Calculated properties

At the HISS level, the vacancy-hafnium pair (V_Ga–Hf_In) in InGaZnO₄ [P2/m, no. 10] (ordered cation sublattice, on the In site of 6 O neighbours (2.19 Å mean bond length), net spin 0 μB at +2, 1 μB at +1, in metastable states at +2 and +1) (remark: the same atoms are lower as another defect; the spin is unsure; may be a broken-symmetry spin state; an unsure charge correction; such values missed their lab check) shows a vertical emission energy if radiative (electron capture at charge +2) of 1.28 eV, a vertical photoionization energy (electron release from charge +1) of 3.94 eV, a vertical emission energy if radiative (hole capture at charge +1) of 0.10 eV and a vertical photoionization energy (hole release from charge +2) of 2.77 eV.

According to DD-r2SCAN, F on O's site next to a vacancy of Ga in β-Ga2O3 [C2/m] (on the Ga site with 4 O neighbours at a mean 1.84 Å and the O site with 3 Ga neighbours at a mean 1.91 Å, net spin 1 μB at charge -1 and 0 μB at charge -2, in a metastable form at charge -1) (remark: the host also self-traps holes; such values missed their lab check) has a vertical emission energy if radiative (hole capture at charge -2) of 0.99 eV and a vertical photoionization energy (hole release from charge -1) of 3.80 eV.

According to HISS, a gold dopant on a titanium site in rutile TiO₂ [P4₂/mnm, no. 136] (m = 1 μB (q = 0) and 0 μB (q = -1), metastable geometry for q = 0 and -1) (remark: one charge is never the lowest (negative U); depends on the cell's size; the host also self-traps holes; a lower state was found; such values missed their lab check) has a vertical emission energy if radiative (hole capture at charge -1) of 0.69 eV and a vertical photoionization energy (hole release from charge 0) of 3.14 eV.

At the DFT (r2SCAN) level, a magnesium dopant on a hafnium site in ferroelectric orthorhombic HfO₂ (total magnetic moment 0 μB for q = 0 and 1 μB for q = -1) (remark: one charge is never the lowest (negative U); such energies were too low in their lab check) shows a vertical emission energy if radiative (electron capture at charge 0) of 0.25 eV and a vertical photoionization energy (hole release from charge 0) of 4.69 eV.

At the hybrid DFT (HSE06) level, the nitrogen-hydrogen pair (Nᵢ–Hᵢ) in GaN (total magnetic moment 0 μB for q = +2 and 1 μB for q = +1) (remark: the pair isn't bound at some charges; such energies were too low in their lab check) shows a vertical emission energy if radiative (electron capture at charge +2) of 2.05 eV and a vertical photoionization energy (hole release from charge +2) of 1.17 eV.

At the HISS level, the nitrogen interstitial in HfZrO₄ [Pc, no. 7] (μ_tot(q = +4) = 1 μB, μ_tot(q = +3) = 0 μB, q = +3 in a metastable atomic configuration) (remark: one charge is never the lowest (negative U); an unsure charge correction; such values missed their lab check) shows a vertical emission energy if radiative (electron capture at charge +4) of 3.27 eV.

At the hybrid DFT (HSE06) level, an iridium dopant on a zirconium site in m-ZrO₂ (total magnetic moment 1 μB for q = -2 and 0 μB for q = -3) (remark: one charge is never the lowest (negative U); the host also self-traps holes; such energies were too low in their lab check) shows a vertical emission energy if radiative (hole capture at charge -3) of 3.06 eV and a vertical photoionization energy (hole release from charge -2) of 4.81 eV.

At the HISS level, Re on Al's site in α-Al2O3 [R-3c] (net spin 3 μB at charge +1 and 2 μB at charge 0) (remark: such values missed their lab check) shows a vertical emission energy if radiative (electron capture at charge +1) of 2.99 eV, a vertical photoionization energy (electron release from charge 0) of 5.25 eV, a vertical emission energy if radiative (hole capture at charge 0) of 4.19 eV and a vertical photoionization energy (hole release from charge +1) of 6.46 eV.

According to DD-r2SCAN, O on N's site next to a vacancy of N in β-Si3N4 [P63/m] (on the N site with 3 Si neighbours at a mean 1.73 Å and the N site with 3 Si neighbours at a mean 1.74 Å, net spin 0 μB at charge +2 and 1 μB at charge +1, in a metastable form at charge +2) (remark: one charge is never the lowest (negative U); the pair isn't bound at some charges; such values missed their lab check) has a vertical emission energy if radiative (electron capture at charge +2) of 2.79 eV, a vertical photoionization energy (electron release from charge +1) of 6.16 eV, a vertical emission energy if radiative (hole capture at charge +1) of 0.79 eV and a vertical photoionization energy (hole release from charge +2) of 4.16 eV.

According to HISS, a rhenium dopant on a cadmium site in CdTe (μ_tot(q = +1) = 4 μB, μ_tot(q = 0) = 5 μB, q = +1 in a metastable atomic configuration) (remark: such values missed their lab check) has a vertical emission energy if radiative (electron capture at charge +1) of 0.91 eV, a vertical photoionization energy (electron release from charge 0) of 1.62 eV, a vertical emission energy if radiative (hole capture at charge 0) of 0.23 eV and a vertical photoionization energy (hole release from charge +1) of 0.94 eV.

According to hybrid DFT (HSE06), the tin-nitrogen pair (Sn_Si–N_Si) in Si (total magnetic moment 0 μB for q = +1 and 1 μB for q = 0) (remark: such energies were too low in their lab check) has a vertical emission energy if radiative (electron capture at charge +1) of 0.33 eV, a vertical photoionization energy (electron release from charge 0) of 0.78 eV, a vertical emission energy if radiative (hole capture at charge 0) of 0.37 eV and a vertical photoionization energy (hole release from charge +1) of 0.81 eV.

At the DFT (r2SCAN) level, a bismuth dopant on an yttrium site in cubic Y₂O₃ (on Y bonded to 6 O at 2.28 Å on average, magnetization 0 μB per cell at charge 0 and 1 μB per cell at charge -1) (remark: one charge is never the lowest (negative U); the host also self-traps holes; such energies were too low in their lab check) shows a vertical emission energy if radiative (hole capture at charge -1) of 2.75 eV.

At the DD-r2SCAN level, the vacancy-vacancy pair (V_O–V_O) in alpha-quartz SiO₂ [P3₂21, no. 154] (μ_tot(q = +1) = 1 μB, μ_tot(q = 0) = 0 μB, q = +1 in a metastable atomic configuration) (remark: one charge is never the lowest (negative U); such values missed their lab check) shows a vertical emission energy if radiative (electron capture at charge +1) of 4.82 eV, a vertical photoionization energy (electron release from charge 0) of 9.24 eV, a vertical emission energy if radiative (hole capture at charge 0) of 1.34 eV and a vertical photoionization energy (hole release from charge +1) of 5.76 eV.

At the DFT (r2SCAN) level, a zinc dopant on a hafnium site in HfSiO₄ [I4₁/amd, no. 141] (total magnetic moment 1 μB for q = -1 and 0 μB for q = -2) (remark: one charge is never the lowest (negative U); less sure for a partly filled level; such energies were too low in their lab check) shows a vertical emission energy if radiative (electron capture at charge -1) of 4.94 eV and a vertical photoionization energy (hole release from charge -1) of 1.06 eV.

At the HISS level, a phosphorus dopant on a nitrogen site in AlN (μ_tot(q = +2) = 0 μB, μ_tot(q = +1) = 1 μB, q = +2 in a metastable atomic configuration) (remark: a lower electronic state was found; such values missed their lab check) shows a vertical emission energy if radiative (electron capture at charge +2) of 2.23 eV and a vertical photoionization energy (hole release from charge +2) of 4.39 eV.

At the HISS level, Au on In's site in bixbyite In2O3 [Ia-3] (on the In site with 6 O neighbours at a mean 2.19 Å, net spin 1 μB at charge +1 and 0 μB at charge 0, in a metastable form at charge +1) (remark: one charge is never the lowest (negative U); such values missed their lab check) shows a vertical emission energy if radiative (electron capture at charge +1) of 0.99 eV and a vertical photoionization energy (electron release from charge 0) of 3.21 eV.

According to hybrid DFT (HSE06), F on C's site next to a vacancy of C in 4H-SiC [P63mc] (on the hexagonal site of C and the quasi-cubic site of C, net spin 1 μB at charge +2 and 0 μB at charge +1, in a metastable form at charge +2) (remark: it has rearranged away from the named sites; such energies were too low in their lab check) has a vertical emission energy if radiative (electron capture at charge +2) of 1.85 eV, a vertical photoionization energy (electron release from charge +1) of 3.06 eV, a vertical emission energy if radiative (hole capture at charge +1) of 0.08 eV and a vertical photoionization energy (hole release from charge +2) of 1.29 eV.

According to DFT (r2SCAN), a carbon dopant on an oxygen site in rutile SnO₂ [P4₂/mnm, no. 136] (μ_tot(q = +5) = 1 μB, μ_tot(q = +4) = 0 μB, q = +5 in a metastable atomic configuration) (remark: it has rearranged away from the named sites; one charge is never the lowest (negative U); the same atoms are lower as another defect; an unsure charge correction; one charge would lose its carrier to a band; such energies were too low in their lab check) has a vertical emission energy if radiative (electron capture at charge +5) of 0.83 eV and a vertical photoionization energy (hole release from charge +5) of 0.94 eV.